Computed values

| crystal | symmetry | system | method | remark | result |
|---|---|---|---|---|---|
| zinc-blende GaAs | F-43m | Te on As's site next to Zn on Ga's site, in its lowest form at each charge | DD-r2SCAN | - | relaxation volume in charge state 0 11.2 Å³; slope of the defect formation energy versus biaxial strain in the (001) plane (tensile positive) for charge state 0 -60 meV/%; minimum ∂E_form/∂ε over orientations, uniaxial tension along [110] with lateral relaxation, charge state 0 -32 meV/%; maximum ∂E_form/∂ε over orientations, uniaxial tension along [110] with lateral relaxation, charge state 0 -27 meV/% |
| wurtzite gallium nitride | P63mc | Ca_{Ga}-Cd_{Ga}, minimum-energy configuration at every charge state | HSE | not checked against measurements | relaxation volume (charge state -1, electron reservoir at the VBM) 19.5 Å³; relaxation volume for q = -1, EF at the CBM 13.4 Å³; gradient of formation energy against tensile biaxial strain, (001) plane, charge -1, p-type limit (EF at VBM) -414 meV/%; strain derivative of the defect formation energy for uniaxial stress along [100] (tensile strain positive), charge state -1, EF at the VBM, minimum over defect orientations -142 meV/%; maximum strain derivative of the defect formation energy over orientations, uniaxial tension along [100], charge state -1, Fermi level at the VBM -140 meV/% |
| hexagonal La2O3 | P-3m1 | Ge on La's site next to Ge on La's site, in its lowest form at each charge | r²SCAN | the pair may not be bound; not checked against measurements | relaxation volume (charge state +2, electron reservoir at the VBM) -2.6 Å³; relaxation volume for q = +2, EF at the CBM -2.0 Å³; gradient of formation energy against tensile biaxial strain, (001) plane, charge +2, p-type limit (EF at VBM) 411 meV/%; strain derivative of the defect formation energy for uniaxial stress along [100] (tensile strain positive), charge state +2, EF at the VBM, minimum over defect orientations -97 meV/%; maximum strain derivative of the defect formation energy over orientations, uniaxial tension along [100], charge state +2, Fermi level at the VBM 173 meV/% |
| theta-alumina | - | C_{O}-V_{O}, in the lowest-lying minimum on its diffusion path | HSE | depends on the cell's size; not checked against measurements | relaxation volume in charge state 0 3.0 Å³ |
| Ni2Si | Pnma | S trapped at a vacancy of Ni, the lowest of the inequivalent Ni sites, S next to 8 Ni, one Si atom moved from its own site to a site of Ni | r²SCAN | rough, from a coarse k-mesh | trace of the relaxation volume tensor 5.0 Å³ |
| monoclinic gallium oxide | - | Cl_{O}-Mg_{Ga}, minimum-energy configuration at every charge state | HSEsol | not checked against measurements | relaxation volume (charge state +1, electron reservoir at the VBM) 12.9 Å³; relaxation volume for q = +1, EF at the CBM 20.1 Å³ |
| wurtzite zinc oxide | - | Al_{Zn}-Cu_{Zn}, minimum-energy configuration at every charge state | HSEsol | not checked against measurements | relaxation volume (charge state +1, electron reservoir at the VBM) -2.1 Å³; relaxation volume for q = +1, EF at the CBM 0.2 Å³; gradient of formation energy against tensile biaxial strain, (001) plane, charge +1, p-type limit (EF at VBM) -10 meV/%; strain derivative of the defect formation energy for uniaxial stress along [100] (tensile strain positive), charge state +1, EF at the VBM, minimum over defect orientations -20 meV/%; maximum strain derivative of the defect formation energy over orientations, uniaxial tension along [100], charge state +1, Fermi level at the VBM 6 meV/% |
| rutile germanium dioxide | - | S_{i} center, in the lowest-lying minimum on its diffusion path | r²SCAN | a rival form or path lies close; not checked against measurements | relaxation volume in charge state 0 23.1 Å³ |
| wurtzite aluminum nitride | P63mc | Hf_{Al}-Sc_{Al}, minimum-energy configuration at every charge state | HSE | not checked against measurements | relaxation volume in charge state 0 16.6 Å³; slope of the defect formation energy versus biaxial strain in the (001) plane (tensile positive) for charge state 0 -366 meV/%; minimum ∂E_form/∂ε over orientations, uniaxial tension along [100] with lateral relaxation, charge state 0 -143 meV/%; maximum ∂E_form/∂ε over orientations, uniaxial tension along [100] with lateral relaxation, charge state 0 -113 meV/% |
| hafnon (hafnium silicate) | - | S_{i} center, in the lowest-lying minimum on its diffusion path | HSE | not checked against measurements | relaxation volume (charge state +2, electron reservoir at the VBM) 11.6 Å³; relaxation volume for q = +2, EF at the CBM 19.5 Å³ |
| sinoite (disilicon dinitride oxide) | - | N_{O}-N_{O}, minimum-energy configuration at every charge state | HSE | not checked against measurements | relaxation volume (charge state +2, electron reservoir at the VBM) 8.7 Å³; relaxation volume for q = +2, EF at the CBM 27.3 Å³; gradient of formation energy against tensile biaxial strain, (001) plane, charge +2, p-type limit (EF at VBM) -144 meV/%; rate of change of formation energy with axial tensile strain, stress applied along [100] only, charge +2, electron chemical potential at the valence band maximum 34 meV/% |
| monoclinic HfO2 | P21/c | F on O's site next to Y on Hf's site, in its lowest form at each charge | DD-r2SCAN | not checked against measurements | relaxation volume in charge state 0 6.7 Å³; slope of the defect formation energy versus biaxial strain in the (001) plane (tensile positive) for charge state 0 -116 meV/%; strain coefficient of the formation energy for uniaxial stress along [100], tension positive, charge state q = 0 -47 meV/% |
| Cu2Al3 | P-3m1 | N_{i} center, forcing a single Cu atom off its regular site | r²SCAN | - | defect relaxation volume (180-site supercell) 3.2 Å³; minimum interatomic distance between the defect atom and Al 1.86 Å; Bader net charge of the nitrogen atom forming the defect -2.56 e |
| hafnium diboride | P6/mmm | migration of the H interstitial, highest-energy transition state of (001) in-plane migration, H neighboring 2 B | r²SCAN | rough, from a coarse k-mesh | trace of the relaxation volume tensor 2.7 Å³ |
| HZO | Pc | La_{Zr}-Sr_{Hf}, atomically ordered alloy, global-minimum geometry for each charge state q | HSE | the pair may not be bound; not checked against measurements | relaxation volume (charge state -3, electron reservoir at the VBM) 30.1 Å³; relaxation volume for q = -3, EF at the CBM 24.8 Å³; gradient of formation energy against tensile biaxial strain, (001) plane, charge -3, p-type limit (EF at VBM) -500 meV/%; rate of change of formation energy with axial tensile strain, stress applied along [100] only, charge -3, electron chemical potential at the valence band maximum -83 meV/% |
| zinc-blende indium phosphide | - | S_{P}-H_{i}, minimum-energy configuration at every charge state | DD-r2SCAN | - | relaxation volume in charge state 0 5.8 Å³; slope of the defect formation energy versus biaxial strain in the (001) plane (tensile positive) for charge state 0 -23 meV/%; minimum ∂E_form/∂ε over orientations, uniaxial tension along [110] with lateral relaxation, charge state 0 -15 meV/%; maximum ∂E_form/∂ε over orientations, uniaxial tension along [110] with lateral relaxation, charge state 0 -8 meV/% |
| 4H-SiC | P63mc | Mg on Si's site next to N on C's site, in its lowest form at each charge | DD-r2SCAN | not checked against measurements | relaxation volume (charge state -1, electron reservoir at the VBM) 4.4 Å³; relaxation volume for q = -1, EF at the CBM 3.9 Å³; gradient of formation energy against tensile biaxial strain, (001) plane, charge -1, p-type limit (EF at VBM) -109 meV/%; strain derivative of the defect formation energy for uniaxial stress along [100] (tensile strain positive), charge state -1, EF at the VBM, minimum over defect orientations -49 meV/%; maximum strain derivative of the defect formation energy over orientations, uniaxial tension along [100], charge state -1, Fermi level at the VBM -33 meV/% |
| c-boron nitride | - | Be_{B}-V_{B}, in the lowest-lying minimum on its diffusion path | GGA-PBEsol | the pair may not be bound; not checked against measurements | relaxation volume (charge state -4, electron reservoir at the VBM) 7.0 Å³; relaxation volume for q = -4, EF at the CBM 5.2 Å³ |
| nickel monosilicide | Pnma | migration of the B interstitial, transition state (highest barrier) for (001) in-plane diffusion, B surrounded by 2 Ni and 3 Si, host Si off its lattice positions | r²SCAN | rough, from a coarse k-mesh | trace of the relaxation volume tensor 9.0 Å³ |
| C-type scandium oxide | - | F_{O}-V_{O}, in the lowest-lying minimum on its diffusion path | HSE | the pair may not be bound; a rival form or path lies close; not checked against measurements | relaxation volume (charge state +3, electron reservoir at the VBM) 5.2 Å³; relaxation volume for q = +3, EF at the CBM 9.1 Å³ |
| CuAu-I ordered InGaAs2 | - | Hg_{Ga} center, atomically ordered alloy, global-minimum geometry for each charge state q | HSE | not checked against measurements | relaxation volume (charge state -1, electron reservoir at the VBM) 10.3 Å³; relaxation volume for q = -1, EF at the CBM -6.4 Å³; gradient of formation energy against tensile biaxial strain, (001) plane, charge -1, p-type limit (EF at VBM) -20 meV/%; uniaxial-stress strain coefficient of the formation energy along [100], indexed in the tetragonal cell, tensile strain positive, q = -1, Fermi energy at the valence-band edge -10 meV/% |
| zinc-blende ZnSe | F-43m | Se_{i} center, minimum-energy configuration at every charge state | DD-r2SCAN | not checked against measurements | relaxation volume (charge state +1, electron reservoir at the VBM) 32.9 Å³; relaxation volume for q = +1, EF at the CBM 44.1 Å³; lowest (most negative or least positive) strain derivative of the formation energy among defect orientations, (001) biaxial tension, charge state +1, Fermi level at the valence band maximum -167 meV/%; upper bound over defect orientations of the formation energy change per unit tensile biaxial strain in the (001) plane, charge +1, Fermi level at VBM -72 meV/%; strain derivative of the defect formation energy for uniaxial stress along [110] (tensile strain positive), charge state +1, EF at the VBM, minimum over defect orientations -92 meV/%; maximum strain derivative of the defect formation energy over orientations, uniaxial tension along [110], charge state +1, Fermi level at the VBM -28 meV/% |
| anatase titanium dioxide | - | He_{i} center, in the lowest-lying minimum on its diffusion path | HSE | not checked against measurements | relaxation volume in charge state 0 2.4 Å³ |
| Ru2Al3 | I4/mmm | Ar bound to the Ru vacancy, Ar coordinated by 9 Al and 5 Ru | r²SCAN | rough, from a coarse k-mesh | trace of the relaxation volume tensor 15.5 Å³ |